AgVF6 (R-3) was studied in HSE06, where its calculated band gap Eg equals 2.2 eV. Within BLYP, In2Ti2O7 (C2/m) (+2% biaxial strain in the (001) plane) is found to have a calculated band gap Eg of 3.1 eV. Within HSE12, monoclinic Pb5Ge6C (Pm) (cell parameters taken from Sn5Ge6C) is found to have a calculated band gap Eg of 0.0 eV. Within HSEsol, trigonal Ta2TiSiC4 (P3m1) (ordered, space group P3m1, 40% unlike pairs) is found to have a calculated band gap Eg of 0.0 eV. Within GFN1-xTB (tight binding), monoclinic Ge2C3 (C2/m) (remark: doubtful: the gap is so narrow that the bands may be crossed or inverted) is found to have a calculated band gap Eg of 0.0 eV. PbBi3Fe3TiO12 (R3) was studied in r2SCAN, where its calculated band gap Eg equals 1.1 eV. monoclinic SiS2 (C2/m) was studied in LDA, where its calculated band gap Eg equals 0.8 eV. Within r2SCAN, SrGaF5 (Immm) is found to have a calculated band gap Eg of 6.7 eV.